Computed values

When CrCa₁₉S₂₀ [P2₁, No. 4] is calculated with r2SCAN, the energy of formation is -2.4 eV/atom. When MgSnI4 [C2/m] is calculated with vdW-DF-cx, the energy of formation is -0.8 eV/atom. We ran PBE on OsLa₂ [Pnnm, No. 58] and found that its energy of formation is -0.1 eV/atom. We ran r²SCAN+rVV10 on CdLa₂Se₄ [P2/c, No. 13] and found that its energy of formation is -1.8 eV/atom. When ErHS [P4/nmm] is calculated with r2SCAN, the energy of formation is -1.7 eV/atom. When ordered Ba₀.₇₅Ca₀.₂₅Tb₂PdO₅ [Pnc2, No. 30] is calculated with r2SCAN, the energy of formation is -3.0 eV/atom. We ran r2SCAN on Al₂YLaO₆ [Pmc2₁, No. 26] and found that its energy of formation is -3.6 eV/atom. When VZrAs [P6̄2m, No. 189] is calculated with r2SCAN, the energy of formation is -0.9 eV/atom.